Simulation summary

Calculations on Ba2CuTe4 (P-4m2) (wavelength: 633, thickness: 10) with DFT (r2SCAN) yield an a* value of 29, a b* color value (+ yellow, − blue) of 8, a chroma C* of 30, a solar absorptance α_s (flat surface) of 51 %, a visible light transmittance of a film 10 nm thick of 84 % and a hyperbolic bandwidth of 1.49 eV.

Calculations on a (001)-oriented surface of KSr₃Ta₄O₁₂ (P4/mmm, tetragonal) with DFT (r2SCAN) yield a surface energy σ of 1.26 J/m2.